Computed values

With r²SCAN, we obtain for Na2CN2 (C2/m) a calculated least direct gap of 3.94 eV.
Calculations on tetragonal ClOY (P4/nmm, tetragonal) with HSE yield a calculated least direct gap of 6.44 eV.
With HSE, we obtain for F3MgNa (P213, cubic) a calculated least direct gap of 8.84 eV.
With HSE, we obtain for SrTeO3 (R3c) a calculated least direct gap of 4.98 eV.
Calculations on Br2CsI (R-3m, rhombohedral) with HSE yield a calculated least direct gap of 3.12 eV.
With GGA-PBE, we obtain for Tb2O2Te (I4/mmm) (remark: 4f levels left out) a calculated least direct gap of 2.15 eV.
With r²SCANh, we obtain for Ba3NaNbO6 (R-3c, rhombohedral) a calculated least direct gap of 4.45 eV, a density of 5.71 g/cm³ and an energy above competing phases of -52 meV/atom.
With HSE, we obtain for Cs2S4Ti (C2221, orthorhombic) a calculated least direct gap of 2.16 eV.
Calculations on LaTiO2N (I212121) with HSE yield a calculated least direct gap of 2.32 eV.
Calculations on Cl3RbSn (R3m, rhombohedral) with HSE yield a calculated least direct gap of 2.42 eV.
With r²SCAN, we obtain for Cl2Cu5Fe3S6 (I-43m, cubic) a calculated least direct gap of 0.60 eV.
Calculations on AgBr2Cs (Cmcm, orthorhombic) with HSE yield a calculated least direct gap of 3.79 eV.
With r²SCAN, we obtain for B2CaO4 (I-4, tetragonal) a calculated least direct gap of 7.55 eV.
With HSE, we obtain for Al3B2P5O20 (P1) a calculated least direct gap of 8.20 eV.
With HSE, we obtain for AsMgSeY (R3m, rhombohedral) a calculated least direct gap of 2.52 eV and a density of 4.80 g/cm³.
Calculations on B2CrO6Ti (R-3, rhombohedral) with r²SCAN+U yield a calculated least direct gap of 1.69 eV.